Calculated properties

r2SCAN meta-GGA predicts that magnesium replacing gallium paired with nitrogen replacing arsenic in gallium(III) arsenide (GaAs) (charge -1, C3v symmetry, local vibrational mode: the 2nd highest of 3, mainly a stretch of Mg-N) has a harmonic ¹⁴N → ¹⁵N isotope shift for the defect N atom of -13.5 1/cm and a ²⁴Mg → ²⁶Mg isotope shift of the harmonic frequency (defect Mg atom substituted) of -2.5 1/cm.
r2SCAN meta-GGA predicts that magnesium replacing silicon paired with the carbon self-interstitial in 4H-silicon carbide (4H polytype, charge +1, Cs symmetry, local vibrational mode: the 7th highest of 8, mostly of atoms other than the defect's C and Mg, in a phonon gap) (remark: its lab check passed, but had no case like this) has a ¹²C→¹³C isotope shift of the harmonic frequency for the defect's C atom of -0.6 1/cm and a Δν_harm (¹²C→¹³C, one C at 2.11 Å from defect Mg) of -1.1 1/cm.
r2SCAN meta-GGA gives a carbon substitutional paired with an oxygen interstitial defect in germanium (Ge) (at the measured lattice, charge 0, Cs symmetry, local vibrational mode: the 5th highest of 5) a ν_harm(¹⁸O) − ν_harm(¹⁶O) for isotopic substitution of the defect O of -11.5 1/cm.
r2SCAN meta-GGA predicts that N on O's site next to Zn on In's site in bixbyite In2O3 (space group Ia-3) (charge -1, C1 symmetry, local vibrational mode: the only one, mainly a stretch of In-N) (remark: its lab check passed, but had no case like this) has a harmonic ¹⁴N → ¹⁵N isotope shift for the defect N atom of -18.7 1/cm.
r2SCAN meta-GGA predicts that boron replacing gallium paired with the gallium self-interstitial in gallium(III) nitride (GaN) (charge 0, Cs symmetry, local vibrational mode: the 2nd highest of 4, mostly of atoms other than the defect's B) has an isotopic shift in harmonic frequency on replacing ¹⁴N with ¹⁵N at a site 1.32 Å from the defect's B of -17.9 1/cm.
r2SCAN meta-GGA gives nitrogen replacing oxygen paired with nitrogen replacing oxygen in rutile stannic oxide (space group P42/mnm, #136) (charge -1, Cs but nearly C2h symmetry, local vibrational mode: the highest of 2, mainly a stretch of Sn-N) (remark: its lab check passed, but had no case like this) a ¹⁴N → ¹⁵N isotope shift of the harmonic frequency with both defect N atoms substituted of -22.0 1/cm and a harmonic isotopic shift on replacing a nearby ¹⁶O with ¹⁸O of -3.9 1/cm.
r2SCAN meta-GGA gives a sulfur substitutional paired with a nitrogen interstitial defect in silicon (Si) (charge 0, Cs symmetry, local vibrational mode: the 2nd highest of 3) (remark: a nearby empty level may soften the modes too much; may depend on the cell's size and k-points) a harmonic ¹⁴N → ¹⁵N isotope shift for the defect N atom of -13.1 1/cm and a harmonic frequency shift on substituting ³⁰Si for ²⁸Si at a neighboring site 1.74 Å from the defect N atom of -6.9 1/cm.
r2SCAN meta-GGA gives silicon replacing hafnium paired with an oxygen monovacancy in o-hafnia (space group Pca21, #29) (charge +2, at a 3-fold site of O, C1 symmetry, local vibrational mode: the highest of 2, mainly a stretch of O-Si) (remark: its lab check passed, but had no case like this; the structure may be metastable in r2SCAN) a change in harmonic wavenumber when the defect's silicon-28 atom is replaced by silicon-30 of -7.2 1/cm and a Δω_harm (¹⁶O → ¹⁸O at an O site 1.67 Å from the defect Si) of -21.6 1/cm.